Computed values

LDA run on Al in +3% strained Ge(001) in the presence of Br (Δμ = −0.4 eV) finished: surface-clearing potential = -0.785 eV, average surface stress τ_avg = 0.0379 N/m, absolute chemical potential offset from the nearest phase boundary = 0.36 eV, energy change upon segregation ΔE_seg = -0.242 eV
r2SCAN run on P in +3% strained Si(001) in the presence of As (Δμ = −0.08 eV) finished: surface-clearing potential = -0.908 eV, average surface stress τ_avg = 2.01 N/m, absolute chemical potential offset from the nearest phase boundary = 0.77 eV, energy change upon segregation ΔE_seg = -0.356 eV